Calculated properties

PBE gives orthorhombic Zn3Se2Te in Imm2 a mean electron mass of 0.08 m_e.
PBE+D3(BJ) predicts that trigonal ordered In0.75Ga0.25Se in P3m1 has a theoretical smallest direct gap of 0.323 eV.
LDA gives tetragonal ordered Hg0.5Zn0.5Te in P-4m2 an energy of formation of -0.3 eV/atom.
PBE+D3(BJ) predicts that orthorhombic CuAgO in Cmme (at p = 10 GPa) (remark: doubtful: it relaxed to a cell whose proportions differ from the given one's by over 8%; without LO-TO splitting) has a top optical phonon of 462 cm-1.
LDA predicts that TaPI in P3m1 (remark: doubtful: it includes the strain energy of another functional's geometry) has an energy relative to the P-6m2 order with 30% unlike pairs of -207.6 meV/atom.
r2SCAN gives a 2D sheet of PtZrS2Se2 (+3% uniaxial strain along the shortest lattice vector) a lattice constant a of 3.786 Å, a lattice constant b of 6.059 Å, a mean distance to the nearest neighbour of 2.473 Å, a height between the outermost atoms of 3.146 Å, a shortest distance from S to its first shell of neighbours of 2.421 Å and a longest distance from S to its first shell of neighbours of 2.600 Å.
PBE gives rhombohedral VCrO3 in R3c a net moment of 0.0 μB/atom.
PBEsol gives NiIn2SnO6 in P-6m2 (+3.6% biaxial strain in the (0001) plane, other dimensions held) a mean distance to the nearest neighbour of 2.035 Å, a shortest distance from In to its first shell of neighbours of 2.208 Å and a longest distance from In to its first shell of neighbours of 2.546 Å.